Relaxed structures from a DFT study of Ag on Cd's site at the I2 stacking fault on (0001) in CdSe (P63mc)

They can include metastable forms, forms that only their symmetry keeps from distorting, and reference structures, such as a clean host or a free molecule. Many lattices were held, and may come from another functional. Learned potentials proposed many of the starting structures, and made any amorphous part.

A periodic cell with the fault and no guest (14 Cd and 14 Se atoms), relaxed in r2SCAN:
28
Lattice="4.3467 0 0 2.1733 3.7643 0 -2.1733 -1.2548 49.624" pbc="T T T"
Cd 0 0 0.001
Se 0 0 2.664
Cd 4.347 2.51 3.543
Se 4.347 2.51 6.208
Cd 0 0 7.089
Se 0 0 9.753
Cd 4.347 2.51 10.635
Se 4.347 2.51 13.299
Cd 0 0 14.178
Se 0 0 16.842
Cd 4.347 2.51 17.722
Se 4.347 2.51 20.387
Cd 0 0 21.266
Se 0 0 23.929
Cd 2.173 1.255 24.809
Se 2.173 1.255 27.472
Cd 4.347 2.51 28.354
Se 4.347 2.51 31.018
Cd 2.173 1.255 31.899
Se 2.173 1.255 34.563
Cd 4.347 2.51 35.445
Se 4.347 2.51 38.109
Cd 2.173 1.255 38.989
Se 2.173 1.255 41.653
Cd 4.347 2.51 42.533
Se 4.347 2.51 45.198
Cd 2.173 1.255 46.08
Se 2.173 1.255 48.744

A periodic cell with the fault and a point defect at one site (1 Ag, 95 Cd and 96 Se atoms, charge -1), relaxed in r2SCAN:
192
Lattice="13.0401 -7.5287 0 0 15.0574 0 -2.1733 -1.2548 28.355" pbc="T T T"
Cd 6.517 -3.763 0
Cd 10.864 -3.764 -0.001
Cd 8.69 0 0
Cd 13.038 -0.001 -0.001
Cd 4.343 7.528 0
Cd 13.037 7.528 0.004
Cd 2.171 11.293 -0.001
Se 6.52 -3.762 2.663
Se 10.869 -3.763 2.662
Se -0.001 0 2.667
Se 4.347 0.001 2.66
Se 8.694 0 2.664
Se 2.173 3.766 2.66
Se 6.521 3.766 2.658
Se 10.866 3.765 2.661
Se 0.001 7.528 2.662
Se 4.347 7.53 2.663
Se 8.693 7.529 2.661
Se 2.175 11.295 2.662
Cd 10.864 -6.272 3.554
Cd 4.347 -2.507 3.557
Cd 8.695 -2.51 3.554
Cd 2.175 1.257 3.554
Cd 6.519 1.257 3.553
Cd 10.869 1.256 3.552
Cd 0.002 5.019 3.557
Cd 4.348 5.019 3.552
Cd 8.693 5.02 3.555
Cd 2.173 8.786 3.554
Cd 6.522 8.786 3.552
Cd -0.001 12.546 3.554
Se 10.866 -6.271 6.212
Se 4.351 -2.506 6.214
Se 8.698 -2.513 6.212
Se 2.178 1.257 6.21
Se 6.522 1.257 6.209
Se 10.874 1.257 6.21
Se 0.006 5.02 6.215
Se 4.35 5.019 6.209
Se 8.696 5.02 6.213
Se 2.174 8.788 6.212
Se 6.527 8.788 6.211
Se 0.002 12.544 6.212
Cd 6.523 -3.762 7.114
Cd 10.874 -3.762 7.113
Cd 0.002 0 7.096
Cd 4.351 0.004 7.117
Cd 8.698 0 7.095
Cd 2.179 3.765 7.118
Cd 6.523 3.765 7.116
Cd 10.868 3.765 7.113
Cd 0.004 7.528 7.114
Cd 4.35 7.531 7.095
Cd 8.696 7.528 7.112
Cd 2.179 11.297 7.113
Se 0 -0.002 9.747
Se 8.703 -0.002 9.747
Se 4.352 7.536 9.747
Se 6.525 -3.756 9.768
Se 10.88 -3.766 9.767
Se 4.352 0.014 9.764
Se 2.19 3.759 9.764
Se 6.516 3.759 9.763
Se 10.865 3.762 9.767
Se 0.011 7.526 9.768
Se 8.692 7.525 9.766
Se 2.18 11.302 9.767
Cd 10.872 -6.282 10.647
Cd 8.707 -2.504 10.648
Cd 10.871 1.247 10.648
Cd 2.186 8.789 10.648
Cd 6.517 8.789 10.648
Cd -0.002 12.553 10.647
Cd 4.353 -2.487 10.66
Cd 2.168 1.25 10.689
Cd 6.536 1.25 10.689
Cd 0.025 5.01 10.659
Cd 4.353 5.033 10.688
Cd 8.681 5.01 10.659
Se 10.863 -6.277 13.303
Se 4.35 -2.499 13.313
Se 8.701 -2.514 13.304
Se 2.194 1.266 13.306
Se 6.506 1.265 13.306
Se 10.877 1.253 13.304
Se 0.012 5.014 13.312
Se 4.351 4.999 13.305
Se 8.688 5.014 13.312
Se 2.175 8.79 13.304
Se 6.525 8.791 13.304
Se -0.001 12.543 13.303
Cd 8.697 -5.02 14.176
Cd 10.879 -1.26 14.168
Cd 2.166 -1.209 14.154
Cd 6.533 -1.21 14.154
Cd 0.036 2.479 14.154
Ag 4.35 2.511 14.191
Cd 8.663 2.479 14.154
Cd 2.22 6.26 14.153
Cd 6.479 6.261 14.154
Cd 10.861 6.267 14.168
Cd 0.004 10.038 14.177
Cd 4.35 10.05 14.168
Se 8.692 -5.021 16.843
Se 2.183 -1.257 16.833
Se 6.51 -1.256 16.832
Se 10.859 -1.253 16.838
Se 0.004 2.517 16.832
Se 4.345 2.507 16.834
Se 8.687 2.516 16.832
Se 2.168 6.263 16.832
Se 6.523 6.263 16.832
Se 10.873 6.276 16.838
Se -0.002 10.036 16.843
Se 4.346 10.029 16.838
Cd 6.515 -3.758 17.702
Cd 10.874 -3.767 17.703
Cd 0.016 0.008 17.697
Cd 4.346 0.04 17.709
Cd 8.676 0.008 17.697
Cd 2.209 3.742 17.708
Cd 6.481 3.74 17.706
Cd 10.857 3.762 17.702
Cd 0.004 7.519 17.702
Cd 4.345 7.509 17.697
Cd 8.688 7.519 17.702
Cd 2.175 11.299 17.702
Se 6.517 -3.766 20.378
Se 10.863 -3.766 20.378
Se -0.003 -0.001 20.376
Se 4.344 -0.009 20.392
Se 8.689 -0.001 20.376
Se 2.164 3.767 20.391
Se 6.523 3.767 20.39
Se 10.863 3.763 20.378
Se -0.004 7.528 20.378
Se 4.343 7.527 20.376
Se 8.69 7.527 20.378
Se 2.169 11.292 20.378
Cd 8.689 -5.021 21.248
Cd 10.862 -1.256 21.247
Cd 4.344 2.509 21.239
Cd 10.865 6.273 21.247
Cd -0.004 10.037 21.248
Cd 4.343 10.036 21.247
Cd 2.169 -1.256 21.254
Cd 6.518 -1.256 21.254
Cd -0.004 2.507 21.253
Cd 8.69 2.507 21.253
Cd 2.171 6.274 21.253
Cd 6.516 6.274 21.253
Se 8.688 -5.021 23.921
Se 2.166 -1.257 23.927
Se 6.517 -1.257 23.927
Se 10.862 -1.256 23.921
Se -0.007 2.507 23.926
Se 4.342 2.509 23.918
Se 8.691 2.507 23.926
Se 2.168 6.275 23.926
Se 6.514 6.275 23.926
Se 10.861 6.273 23.92
Se -0.006 10.037 23.921
Se 4.342 10.037 23.92
Cd 6.515 -3.767 24.8
Cd 10.86 -3.765 24.799
Cd -0.007 -0.002 24.802
Cd 4.341 0.001 24.797
Cd 8.689 -0.002 24.804
Cd 2.17 3.763 24.796
Cd 6.514 3.763 24.796
Cd 10.862 3.764 24.801
Cd -0.006 7.528 24.8
Cd 4.341 7.529 24.803
Cd 8.689 7.527 24.801
Cd 2.168 11.29 24.799
Se 6.517 -3.765 27.469
Se 10.863 -3.764 27.468
Se -0.004 -0.001 27.471
Se 4.344 0 27.467
Se 8.691 -0.001 27.472
Se 2.17 3.765 27.466
Se 6.517 3.765 27.465
Se 10.864 3.765 27.469
Se -0.003 7.529 27.469
Se 4.343 7.529 27.471
Se 8.692 7.529 27.469
Se 2.17 11.292 27.468
Cd 4.344 2.51 28.349
Cd 2.171 -1.255 28.351
Cd -0.003 2.51 28.351
Cd 8.69 2.511 28.352
Cd 6.518 6.273 28.352

A periodic cell with the fault and a point defect at one site (1 Ag, 95 Cd and 96 Se atoms, charge -1), relaxed in r2SCAN:
192
Lattice="13.0401 -7.5287 0 0 15.0574 0 -2.1733 -1.2548 28.355" pbc="T T T"
Cd 6.521 -3.764 0.011
Cd 10.868 -3.764 0.006
Cd 0.004 0.001 0.01
Cd 4.347 0.001 0.007
Cd 8.695 0 0.01
Cd 2.175 3.763 0.007
Cd 6.522 3.765 0.004
Cd 10.867 3.765 0.01
Cd 0.001 7.528 0.011
Cd 4.348 7.528 0.011
Cd 8.695 7.528 0.01
Cd 2.175 11.292 0.006
Se 6.525 -3.764 2.669
Se 10.87 -3.763 2.665
Se 0.007 0.003 2.667
Se 4.348 0.002 2.664
Se 8.698 -0.001 2.669
Se 2.177 3.762 2.664
Se 6.525 3.766 2.663
Se 10.869 3.766 2.669
Se 0.005 7.53 2.669
Se 4.35 7.531 2.669
Se 8.697 7.528 2.669
Se 2.177 11.293 2.665
Cd 10.873 -6.273 3.561
Cd 4.35 -2.506 3.561
Cd 8.699 -2.51 3.568
Cd 2.179 1.256 3.584
Cd 6.522 1.256 3.559
Cd 10.871 1.256 3.564
Cd 0.006 5.018 3.561
Cd 4.35 5.018 3.56
Cd 8.696 5.019 3.568
Cd 2.177 8.786 3.568
Cd 6.525 8.784 3.564
Cd 0.005 12.55 3.561
Se 10.873 -6.272 6.212
Se 4.348 -2.508 6.212
Se 8.697 -2.509 6.223
Se 2.177 1.255 6.225
Se 6.521 1.257 6.211
Se 10.87 1.256 6.219
Se 0.004 5.017 6.212
Se 4.351 5.016 6.211
Se 8.697 5.02 6.223
Se 2.177 8.784 6.223
Se 6.524 8.784 6.219
Se 0.007 12.549 6.212
Cd 6.517 -3.761 7.108
Cd 10.875 -3.766 7.117
Cd 0.003 0 7.146
Cd 4.351 0.001 7.146
Cd 8.69 0.005 7.107
Cd 2.178 3.766 7.146
Cd 6.521 3.763 7.117
Cd 10.878 3.768 7.109
Cd 0.003 7.522 7.108
Cd 4.351 7.521 7.107
Cd 8.704 7.534 7.109
Cd 2.178 11.298 7.117
Se 6.525 -3.77 9.765
Se 10.877 -3.769 9.771
Se 0.021 0.011 9.765
Se 4.33 0.012 9.765
Se 8.703 -0.001 9.764
Se 2.176 3.743 9.765
Se 6.514 3.76 9.771
Se 10.865 3.758 9.765
Se -0.002 7.534 9.765
Se 4.352 7.535 9.764
Se 8.688 7.529 9.765
Se 2.175 11.303 9.771
Cd 10.904 -6.305 10.611
Cd 4.358 -2.463 10.611
Cd 8.703 -2.515 10.623
Cd 6.488 1.225 10.61
Cd 10.868 1.254 10.64
Cd 0.046 5.004 10.61
Cd 4.305 5.005 10.61
Cd 8.688 5.015 10.623
Cd 2.175 8.793 10.623
Cd 6.521 8.784 10.64
Cd -0.007 12.593 10.611
Ag 2.175 1.255 10.659
Se 10.871 -6.265 13.289
Se 4.336 -2.509 13.289
Se 8.684 -2.505 13.293
Se 2.172 1.254 13.294
Se 6.514 1.263 13.288
Se 10.866 1.254 13.305
Se -0.005 5.01 13.289
Se 4.351 5.01 13.289
Se 8.701 5.024 13.294
Se 2.172 8.774 13.293
Se 6.519 8.783 13.305
Se 0.01 12.547 13.289
Cd 8.701 -5.018 14.156
Cd 10.87 -1.265 14.157
Cd 2.173 -1.214 14.163
Cd 6.502 -1.245 14.15
Cd 0.035 2.489 14.164
Cd 4.31 2.488 14.16
Cd 8.683 2.511 14.157
Cd 2.173 6.254 14.15
Cd 6.516 6.265 14.157
Cd 10.884 6.284 14.151
Cd 0.004 10.045 14.156
Cd 4.339 10.046 14.156
Se 8.687 -5.015 16.831
Se 2.171 -1.267 16.844
Se 6.512 -1.252 16.827
Se 10.859 -1.255 16.831
Se -0.013 2.515 16.845
Se 4.354 2.515 16.842
Se 8.694 2.513 16.831
Se 2.171 6.267 16.827
Se 6.522 6.274 16.831
Se 10.869 6.276 16.827
Se -0.001 10.032 16.831
Se 4.342 10.033 16.831
Cd 6.511 -3.761 17.701
Cd 10.858 -3.762 17.713
Cd 0.004 0.003 17.705
Cd 4.336 0.004 17.704
Cd 8.685 0.002 17.701
Cd 2.171 3.755 17.704
Cd 6.522 3.767 17.713
Cd 10.869 3.767 17.701
Cd -0.002 7.521 17.701
Cd 4.343 7.522 17.7
Cd 8.696 7.531 17.7
Cd 2.17 11.285 17.713
Se 6.516 -3.764 20.375
Se 10.86 -3.763 20.384
Se -0.003 -0.001 20.379
Se 4.345 -0.001 20.379
Se 8.69 0 20.374
Se 2.171 3.765 20.379
Se 6.521 3.766 20.384
Se 10.865 3.764 20.374
Se -0.003 7.527 20.375
Se 4.344 7.527 20.374
Se 8.691 7.529 20.374
Se 2.17 11.289 20.384
Cd 8.687 -5.02 21.256
Cd 2.171 -1.256 21.253
Cd 6.517 -1.255 21.255
Cd 10.863 -1.252 21.255
Cd -0.003 2.51 21.253
Cd 4.344 2.509 21.253
Cd 8.694 2.508 21.255
Cd 2.171 6.274 21.255
Cd 6.518 6.277 21.255
Cd 10.863 6.273 21.254
Cd -0.005 10.035 21.256
Cd 4.346 10.035 21.255
Se 8.691 -5.021 23.924
Se 2.172 -1.256 23.922
Se 6.519 -1.256 23.923
Se 10.865 -1.254 23.923
Se -0.002 2.51 23.922
Se 4.345 2.509 23.923
Se 8.693 2.508 23.923
Se 2.172 6.274 23.923
Se 6.518 6.275 23.923
Se 10.864 6.273 23.922
Se -0.003 10.037 23.924
Se 4.346 10.037 23.923
Cd 6.518 -3.765 24.809
Cd 10.865 -3.764 24.807
Cd -0.002 -0.001 24.803
Cd 4.345 -0.001 24.807
Cd 8.692 -0.001 24.81
Cd 2.171 3.764 24.807
Cd 6.519 3.764 24.805
Cd 10.864 3.764 24.81
Cd -0.002 7.528 24.81
Cd 4.345 7.528 24.81
Cd 8.692 7.527 24.81
Cd 2.172 11.292 24.807
Se 6.52 -3.764 27.472
Se 10.868 -3.764 27.471
Se 0.001 0 27.467
Se 4.348 -0.001 27.471
Se 8.695 0 27.474
Se 2.174 3.765 27.471
Se 6.522 3.765 27.469
Se 10.868 3.765 27.473
Se 0.001 7.527 27.473
Se 4.348 7.529 27.474
Se 8.695 7.528 27.473
Se 2.175 11.293 27.471

A periodic cell with the fault and a point defect at one site (1 Ag, 95 Cd and 96 Se atoms, charge -1), relaxed in r2SCAN:
192
Lattice="13.0401 -7.5287 0 0 15.0574 0 -2.1733 -1.2548 28.355" pbc="T T T"
Se 6.519 -3.766 2.66
Se 10.864 -3.764 2.662
Se -0.003 -0.001 2.655
Se 4.345 -0.002 2.657
Se 8.691 -0.002 2.657
Se 2.17 3.765 2.657
Se 6.518 3.764 2.663
Se 10.862 3.763 2.658
Se -0.002 7.529 2.66
Se 4.344 7.528 2.657
Se 8.689 7.526 2.659
Se 2.172 11.291 2.662
Cd 10.864 -6.276 3.54
Cd 4.345 -2.51 3.544
Cd 8.69 -2.509 3.546
Cd 2.171 1.254 3.538
Cd 6.518 1.252 3.543
Cd 10.863 1.253 3.544
Cd -0.002 5.019 3.544
Cd 4.343 5.019 3.543
Cd 8.691 5.018 3.548
Cd 2.172 8.781 3.546
Cd 6.516 8.782 3.544
Cd -0.004 12.547 3.539
Se 10.866 -6.274 6.203
Se 4.347 -2.51 6.208
Se 8.693 -2.507 6.209
Se 2.173 1.255 6.202
Se 6.521 1.253 6.206
Se 10.864 1.254 6.207
Se 0 5.021 6.208
Se 4.346 5.022 6.207
Se 8.692 5.019 6.211
Se 2.175 8.782 6.209
Se 6.518 8.782 6.207
Se -0.001 12.548 6.203
Cd 6.522 -3.766 7.098
Cd 10.866 -3.765 7.096
Cd 0 0 7.097
Cd 4.345 0.002 7.096
Cd 8.693 0.001 7.108
Cd 2.174 3.763 7.096
Cd 6.516 3.763 7.098
Cd 10.868 3.764 7.098
Cd -0.001 7.532 7.098
Cd 4.347 7.529 7.108
Cd 8.693 7.531 7.098
Cd 2.171 11.293 7.096
Se 6.53 -3.766 9.756
Se 10.87 -3.765 9.753
Se 0.004 0.002 9.753
Se 4.348 0.003 9.754
Se 8.697 0.002 9.766
Se 2.176 3.764 9.753
Se 6.517 3.762 9.755
Se 10.872 3.768 9.755
Se 0.003 7.538 9.756
Se 4.35 7.531 9.766
Se 8.699 7.532 9.755
Se 2.175 11.297 9.753
Cd 4.354 -2.509 10.637
Cd 0.003 5.025 10.637
Cd 8.693 5.019 10.636
Cd 10.873 -6.273 10.658
Cd 8.702 -2.51 10.655
Cd 2.174 1.256 10.658
Cd 6.519 1.255 10.656
Cd 10.87 1.262 10.656
Cd 4.346 5.018 10.655
Cd 2.177 8.791 10.654
Cd 6.528 8.784 10.656
Cd 0.004 12.553 10.658
Se 10.881 -6.278 13.303
Se 4.355 -2.51 13.287
Se 8.704 -2.513 13.308
Se 2.167 1.252 13.303
Se 6.516 1.253 13.309
Se 10.872 1.266 13.309
Se 0.004 5.028 13.287
Se 4.344 5.015 13.309
Se 8.69 5.017 13.286
Se 2.176 8.794 13.308
Se 6.532 8.783 13.309
Se 0.004 12.562 13.303
Cd 8.717 -5.028 14.203
Cd 2.188 -1.256 14.23
Cd 6.524 -1.263 14.191
Cd 10.878 -1.248 14.191
Cd 0.004 2.525 14.23
Cd 4.332 2.501 14.205
Cd 8.689 2.515 14.191
Cd 2.17 6.281 14.19
Cd 6.523 6.267 14.191
Cd 10.859 6.268 14.228
Cd 4.358 10.046 14.191
Cd 0.005 10.062 14.203
Se 6.53 -1.257 16.846
Se 2.158 -1.244 16.847
Se 10.868 -1.247 16.847
Se 0.002 2.491 16.846
Se 8.69 2.503 16.847
Se 2.178 6.282 16.846
Se 6.514 6.271 16.847
Se 10.884 6.283 16.845
Se 4.355 10.034 16.847
Se 8.705 -5.025 16.857
Se 4.339 2.504 16.858
Se 0.002 10.05 16.857
Cd 6.531 -3.769 17.715
Cd 10.913 -3.778 17.7
Ag 0 0 17.729
Cd 4.315 -0.033 17.7
Cd 8.696 -0.001 17.726
Cd 2.131 3.752 17.699
Cd 6.513 3.759 17.715
Cd 10.858 3.809 17.699
Cd 0.003 7.539 17.715
Cd 4.349 7.529 17.726
Cd 8.728 7.496 17.699
Cd 2.186 11.339 17.699
Se 6.527 -3.768 20.386
Se 10.879 -3.766 20.38
Se 0.001 -0.001 20.378
Se 4.342 -0.01 20.38
Se 8.695 -0.001 20.393
Se 2.164 3.763 20.379
Se 6.518 3.761 20.386
Se 10.864 3.773 20.38
Se 0.002 7.533 20.386
Se 4.348 7.528 20.393
Se 8.701 7.519 20.379
Se 2.18 11.302 20.379
Cd 8.71 -5.028 21.237
Cd 6.512 -1.254 21.249
Cd 10.871 -1.265 21.249
Cd 4.334 2.501 21.235
Cd 8.702 2.516 21.249
Cd 2.171 6.264 21.249
Cd 6.532 6.275 21.25
Cd 4.342 10.045 21.249
Cd 0.002 10.054 21.236
Cd 2.137 -1.234 21.256
Cd 0.002 2.465 21.254
Cd 10.907 6.295 21.254
Se 8.693 -5.021 23.917
Se 2.178 -1.26 23.938
Se 6.519 -1.257 23.925
Se 10.866 -1.256 23.924
Se -0.001 2.515 23.937
Se 4.345 2.508 23.916
Se 8.692 2.508 23.925
Se 2.172 6.272 23.925
Se 6.519 6.272 23.925
Se 10.859 6.269 23.937
Se -0.001 10.038 23.917
Se 4.347 10.037 23.924
Cd 6.522 -3.768 24.792
Cd 10.864 -3.766 24.798
Cd -0.001 -0.002 24.786
Cd 4.345 0.001 24.798
Cd 8.692 -0.002 24.792
Cd 2.174 3.761 24.798
Cd 6.516 3.761 24.792
Cd 10.867 3.761 24.798
Cd -0.001 7.531 24.792
Cd 4.345 7.527 24.792
Cd 8.692 7.529 24.798
Cd 2.171 11.289 24.798
Se 6.517 -3.767 27.466
Se 10.862 -3.765 27.471
Se -0.002 -0.001 27.465
Se 4.346 0 27.471
Se 8.691 -0.002 27.466
Se 2.173 3.763 27.471
Se 6.517 3.762 27.465
Se 10.865 3.76 27.471
Se -0.003 7.527 27.465
Se 4.344 7.527 27.466
Se 8.688 7.529 27.471
Se 2.171 11.289 27.471
Cd 8.689 -5.02 28.349
Cd 2.17 -1.256 28.342
Cd 6.518 -1.258 28.344
Cd 10.864 -1.255 28.346
Cd -0.003 2.507 28.342
Cd 8.689 2.507 28.345
Cd 2.17 6.273 28.343
Cd 6.516 6.271 28.345
Cd 10.865 6.273 28.34
Cd -0.002 10.035 28.349
Cd 4.345 10.036 28.346
Cd 4.345 2.509 28.35

A periodic cell with the fault and a point defect at one site (1 Ag, 95 Cd and 96 Se atoms, charge -1), relaxed in r2SCAN:
192
Lattice="13.0401 -7.5287 0 0 15.0574 0 -2.1733 -1.2548 28.355" pbc="T T T"
Se 6.521 -3.764 2.658
Se 10.868 -3.764 2.652
Se -0.009 -0.004 2.674
Se 4.353 -0.004 2.673
Se 8.693 0.001 2.659
Se 2.173 3.773 2.673
Se 6.519 3.765 2.651
Se 10.866 3.765 2.658
Se 0 7.53 2.658
Se 4.346 7.529 2.658
Se 8.693 7.529 2.658
Se 2.174 11.295 2.651
Cd 10.864 -6.271 3.534
Cd 4.346 -2.512 3.534
Cd 8.696 -2.51 3.526
Cd 2.172 1.255 3.515
Cd 6.52 1.258 3.533
Cd 10.866 1.255 3.527
Cd -0.003 5.021 3.533
Cd 4.349 5.019 3.534
Cd 8.69 5.018 3.526
Cd 2.173 8.788 3.526
Cd 6.519 8.784 3.527
Cd 0.001 12.545 3.534
Se 10.861 -6.273 6.206
Se 4.344 -2.514 6.206
Se 8.69 -2.511 6.199
Se 2.171 1.254 6.196
Se 6.52 1.256 6.206
Se 10.864 1.254 6.2
Se -0.005 5.02 6.206
Se 4.347 5.019 6.206
Se 8.69 5.018 6.199
Se 2.17 8.782 6.199
Se 6.517 8.782 6.2
Se -0.002 12.543 6.206
Cd 6.519 -3.766 7.081
Cd 10.862 -3.764 7.084
Cd -0.001 0 7.073
Cd 4.342 0 7.074
Cd 8.692 -0.002 7.079
Cd 2.17 3.761 7.074
Cd 6.519 3.764 7.085
Cd 10.862 3.763 7.08
Cd -0.003 7.529 7.081
Cd 4.344 7.529 7.08
Cd 8.689 7.526 7.08
Cd 2.171 11.289 7.084
Se 6.519 -3.766 9.749
Se -0.002 -0.002 9.743
Se 4.345 -0.002 9.744
Se 8.692 -0.002 9.748
Se 2.171 3.763 9.744
Se 10.862 3.762 9.748
Se -0.002 7.528 9.749
Se 4.344 7.528 9.748
Se 8.69 7.526 9.748
Se 10.864 -3.765 9.751
Se 6.518 3.763 9.752
Se 2.171 11.291 9.751
Cd 10.865 -6.277 10.626
Cd 4.345 -2.51 10.629
Cd 8.691 -2.511 10.632
Cd 2.171 1.253 10.624
Cd 6.517 1.251 10.629
Cd 10.863 1.253 10.631
Cd -0.001 5.018 10.629
Cd 4.342 5.018 10.629
Cd 8.691 5.017 10.634
Cd 2.171 8.782 10.632
Cd 6.517 8.781 10.631
Cd -0.004 12.547 10.626
Se 10.866 -6.276 13.289
Se 4.346 -2.511 13.292
Se 8.693 -2.511 13.294
Se 2.172 1.253 13.287
Se 6.519 1.251 13.292
Se 10.864 1.254 13.293
Se -0.001 5.017 13.292
Se 4.344 5.018 13.292
Se 8.692 5.017 13.295
Se 2.173 8.782 13.294
Se 6.519 8.78 13.293
Se -0.001 12.547 13.289
Cd 8.693 -5.022 14.179
Cd 2.172 -1.256 14.181
Cd 6.519 -1.258 14.186
Cd 10.867 -1.256 14.184
Cd 0 2.506 14.181
Cd 4.345 2.507 14.178
Cd 8.69 2.507 14.185
Cd 2.171 6.272 14.186
Cd 6.518 6.27 14.185
Cd 10.867 6.273 14.184
Cd -0.001 10.038 14.18
Cd 4.347 10.037 14.184
Se 8.695 -5.02 16.837
Se 2.173 -1.254 16.837
Se 6.522 -1.257 16.843
Se 10.869 -1.254 16.842
Se 0.002 2.506 16.837
Se 4.349 2.509 16.835
Se 8.693 2.509 16.843
Se 2.173 6.274 16.843
Se 6.521 6.272 16.843
Se 10.871 6.275 16.839
Se 0.001 10.038 16.837
Se 4.35 10.038 16.842
Cd 6.524 -3.767 17.743
Cd 10.87 -3.766 17.735
Cd 4.346 0 17.735
Cd 8.695 -0.001 17.739
Cd 2.174 3.762 17.736
Cd 6.519 3.762 17.744
Cd 10.869 3.766 17.736
Cd 0.001 7.531 17.743
Cd 4.348 7.528 17.739
Cd 8.697 7.528 17.736
Cd 2.174 11.294 17.735
Cd 0.003 0 17.758
Se 6.525 -3.764 20.398
Se 10.871 -3.765 20.386
Se 0.005 0.002 20.399
Se 4.349 0.004 20.387
Se 8.697 0.002 20.395
Se 2.178 3.764 20.387
Se 6.523 3.765 20.399
Se 10.873 3.768 20.388
Se 0.004 7.532 20.398
Se 4.351 7.53 20.395
Se 8.7 7.532 20.388
Se 2.175 11.296 20.386
Cd 8.703 -5.02 21.294
Cd 2.178 -1.253 21.32
Cd 10.87 -1.261 21.282
Cd 6.518 -1.249 21.283
Cd 0.005 2.512 21.32
Cd 4.346 2.509 21.295
Cd 8.705 2.515 21.284
Cd 2.178 6.268 21.283
Cd 6.531 6.28 21.284
Cd 10.871 6.276 21.322
Cd 0.005 10.046 21.294
Cd 4.344 10.044 21.282
Se 8.706 -5.023 23.948
Se 6.53 -1.255 23.94
Se 2.157 -1.242 23.939
Se 10.866 -1.246 23.939
Se 0.003 2.49 23.939
Se 4.34 2.506 23.949
Se 8.692 2.505 23.94
Se 2.178 6.283 23.94
Se 6.515 6.275 23.94
Se 10.889 6.287 23.94
Se 4.354 10.034 23.939
Se 0.003 10.051 23.948
Cd 6.531 -3.768 24.803
Cd 10.915 -3.776 24.789
Ag 0.005 0.003 24.838
Cd 4.314 -0.031 24.789
Cd 8.696 0.001 24.818
Cd 2.131 3.752 24.789
Cd 6.515 3.762 24.802
Cd 10.859 3.813 24.79
Cd 0.002 7.541 24.802
Cd 4.349 7.531 24.818
Cd 8.732 7.498 24.79
Cd 2.187 11.341 24.789
Se 6.527 -3.765 27.474
Se 10.879 -3.763 27.469
Se 0.001 0.001 27.477
Se 4.342 -0.007 27.469
Se 8.695 0.002 27.484
Se 2.165 3.765 27.469
Se 6.518 3.764 27.474
Se 10.865 3.775 27.47
Se 0.002 7.536 27.474
Se 4.348 7.53 27.484
Se 8.701 7.522 27.47
Se 2.18 11.304 27.469
Cd 4.343 -5.009 28.338
Cd 8.71 -5.025 28.327
Cd 6.511 -1.252 28.338
Cd -2.136 -1.233 28.347
Cd 2.139 -1.232 28.346
Cd 0.002 2.47 28.346
Cd 4.335 2.503 28.326
Cd 8.702 2.52 28.338
Cd -2.167 6.267 28.338
Cd 2.171 6.266 28.338
Cd 6.532 6.277 28.338
Cd 0.003 10.056 28.326
